Within rev-vdW-DF2, Sn2As2Te5 in #164 (-1.5% equibiaxial strain in (0001)) is found to have an energy relative to the unstrained cell of 3.131 meV/atom and a mean in-plane stress, positive in tension of -1.131 GPa.
FeSi2 in #139 was studied in r²SCAN+rVV10, where its net moment equals 0.60 μB per atom.
NaPrRuH6 in F-43m was studied in DFT (PBEsol), where its net moment equals 0.22 μB per atom.
Within DFT (r2SCAN), Sr3Sc2O7 in I4/mmm (+1.5% biaxial strain in the (001) plane) is found to have a lattice constant a of 4.162 Å, a lattice constant c of 20.63 Å, a density of 4.318 g/cm³, a mean distance to the nearest neighbour of 2.200 Å, a shortest distance from O to its first shell of neighbours of 2.059 Å and a longest distance from O to its first shell of neighbours of 2.082 Å.
Pt6Mn5Ru in #12 was studied in DFT (PBEsol) (remark: not the ground state), where its mean distance from the Ru site to its 12 nearest neighbours equals 2.712 Å.
Within DFT (r2SCAN), VMoB2 in #38 is found to have a density of states within about 0.2 eV of the Fermi level of 0.437 states/eV per atom and a mean Fermi velocity of 4.696 10⁵ m/s.
Within DFT (r2SCAN), Mo3PtB4 in #47 is found to have a longest distance from Pt to its first shell of neighbours of 2.374 Å.
Within hybrid DFT (HSE06), Ba3V2O7 in #139 is found to have a calculated band gap of 0.00 eV.
RbLi2BrCl2 in #71 was studied in DFT (PBEsol), where its elastic Debye temperature equals 228.6 K.
Within DFT (r2SCAN), AgSnBi in #215 is found to have a density of 8.806 g/cm³, a mean distance to the nearest neighbour of 2.944 Å and a lattice constant a of 6.900 Å.
Cu2CoCl4 in I-42m was studied in HSE03, where its calculated band gap equals 2.70 eV.
AgGaSe2 in #31 was studied in DFT (r2SCAN), where its density equals 5.522 g/cm³ and its mean distance to the nearest neighbour equals 2.422 Å. Experimentally, AgGaSe2 (chalcopyrite, I-42d) has a density of 5.84 g/cm³ (X-ray).
Within rVV10, Cr3W6Mo2 in #12 is found to have a density of states within about 0.4 eV of the Fermi level of 0.728 states/eV per atom.
NaGaO2 in #194 (keeping the CuGaO2 lattice) was studied in hybrid DFT (HSE06), where its calculated smallest direct gap equals 3.680 eV.
Within r²SCAN-L, IrAlO4 in #47 (Pmmm ordering, 50% unlike pairs) (remark: doubtful: it includes the strain energy of another functional's geometry) is found to have an energy relative to the I41md order of 62.06 meV/atom.
Sn3CdS4 in Pm-3m (-1.6% biaxial strain in the (001) plane) was studied in revTPSS, where its density of states within about 0.2 eV of the Fermi level equals 0.149 states/eV per atom.